Calculated properties

Compound & Case & Functional & Remark & log10 of the uptake rate on Mo(110) over that on hydroxylated SiC at 250 °C & log10 of the uptake rate on Mo(110) over that on hydroxylated SiC at 400 °C & log10 of the uptake rate on Mo(110) over that on hydroxylated SiC at 550 °C \\
\hline
bare Mo(110) versus 4H-SiC(0001), with one OH on each top Si atom & initial uptake of MoF6 with no inhibitor, partial pressure of the precursor: 10 Pa & transition-state theory on rev-vdW-DF2//r²SCAN+rVV10 (no better than guessing on published processes) & this method missed its lab check on sticking probabilities; first steps on ideal surfaces, not a film's selectivity; this approach missed its lab check on selectivity; uptake on Mo(110) may be too high; uptake on hydroxylated SiC may be too high & 6.8 & 6.4 & 6.0 \\